When adsorbed MoF6 on amorphous HfO2 at an OH coverage of 6.7 groups per nm² (coverage 0.84 per nm², intact) is calculated with HSE06-D3//r2SCAN+rVV10 (remark: not checked against measurements; partly dissociated, with a bond stretched by over 18%; one small patch, and a learned potential made the glass; a bond of the surface opens), the adsorption energy (negative if bound) is -2.16 eV. We ran transition-state theory on r2SCAN-D4//PBE0-D3(BJ) on the gas-phase reaction AlMe2(NiPr2) → AlHMe2 + iPrN=CMe2 (remark: not checked against measurements; the saddle lies below the separated products) and found that its log10 of the high-pressure rate constant in s⁻¹ (200 °C) is 0.5, its log10 of the high-pressure rate constant in s⁻¹ (300 °C) is 2.7 and its log10 of the high-pressure rate constant in s⁻¹ (400 °C) is 4.3. We ran HSE06+rVV10 on r2SCAN+rVV10 geometries on one chromium atom on an unsupported, defect-free monolayer of 1T-PtSe2 (where it lands, in a periodic sheet of 48 atoms) and found that its highest filled level relative to the vacuum (on the atom's side) is -4.91 eV and its lowest empty level relative to the vacuum (on the atom's side) is -3.97 eV. When an O atom (bonded to 1 Ga and 2 Zn; 3.24 Å from the defect) at interstitial H (charge +1; as a hydroxyl; nearest metals In at 2.5 Å, Ga at 2.6 Å, Ga at 2.7 Å, Zn at 2.7 Å and In at 3.0 Å) in am-InGaZnO4 is calculated with DFT (r2SCAN) (remark: such values missed their lab check; a learned potential made the glass), the quadrupole coupling C_Q of ¹⁷O is 4.90 MHz and the field-gradient asymmetry η is 0.47.